First-principles data

CaAlBSnO6 (R3) by hybrid DFT (HSE06) (remark: doubtful) => direction-averaged hole mass mh (harmonic mean) 1.705 m_0
GaScY₂N₄ (#12) by LAK => direction-averaged hole mass mh (harmonic mean) 0.567 m_0